First-principles data

Formula  Symmetry  System  Theory  Remark  Result
titanium diselenide (TiSe<sub>2</sub>)  -  2D sheet  PBE  -  vacuum work function 5.3 eV
trigonal Pb2Zn2SeSTe2  No. 156  -  PET-OMAD-S (machine-learned potential)  -  volume 32 Å^3/atom
HgPbF6  P4/mmm  on the lattice of HgGeF6  LDA  -  average DOS within approximately ±0.2 eV of the Fermi level 0.103 states/eV per atom
cubic Au<sub>3</sub>La  Fm-3m  same cell size and shape as Mg<sub>3</sub>La  PET-MAD-S 1.6 (machine-learned potential)  without LO-TO splitting  highest Γ-point phonon frequency 74 1/cm